formula; system; functional; remark; result
α-germanium; Be_Ge defect, charge state -2, free-carrier scattering neglected, defect concentration 1 × 10²⁰ cm⁻³; PBEsol (partly with r2SCAN force constants) + T-matrix and Boltzmann transport; "the same calculation in r2SCAN missed its lab check on dopants that give free carriers; from a small supercell, whose images affect the defect strongly; the host's gap nearly or wholly closes in this functional"; "loss of lattice thermal conductivity (LTC) at room temperature 21 %; Δ(1/κ) at room temperature 5.2 m K/kW"
acetic acid adsorbed on hydroxylated hexagonal La2O3(0001), with 10.0 OH per nm²; coverage 0.83 per nm², reacted: split into C2H3O2 (on La) and H (on O), 1 O-H bond opened; RPBE-D3//r2SCAN+rVV10; "not checked against measurements; one of several forms of this termination; the surface is metastable, as it has a lower form; other products may be lower"; reactive adsorption energy E_ads vs. gas-phase adsorbate (more negative = stronger binding) -1.63 eV
oxygen vacancy near the a-Hf0.5Zr0.5O2/a-SiO2 interface; distance to interface 1 = 2.7 Å, in a-Hf0.5Zr0.5O2, nearest neighbors 2 × Hf, 1 × Zr; r2SCAN; "one site in one model; shallow levels aren't counted; includes a wider rearrangement of the stack; a lower structure may be missing"; "lowest-formation-energy charge state with the Fermi level at the valence band edge of amorphous Hf0.5Zr0.5O2 2 e; charge state of lowest formation energy at the conduction band minimum of amorphous Hf0.5Zr0.5O2 0.00 e"
ligand-exchange equilibrium [Ge(HO2)(OH)4]⁻ + H2O2 ⇌ [Ge(HO2)2(OH)3]⁻ + H2O in water; ligand, in any protonation state: peroxide; ωB97M-V/SMD//B3LYP-D4 with 12 explicit outer waters; not checked against measurements, and ωB97M-V/SMD's mean absolute error on binding constants is 1.8 log units; "decimal logarithm of the equilibrium constant K at 25 °C 1.2; standard-state reaction Gibbs free energy (25 °C) -6.7 kJ/mol"